Simulation summary

According to DFT (PBEsol), monoclinic CoPd4In3 [P2/m] has a magnetic moment per atom of 0.00 μB per atom. According to DFT-LDA, rhombohedral Co3CuAl3 [R3m] (uniaxial strain ∥ [0001]: +3%) has a magnetic moment per atom of 0.35 μB per atom.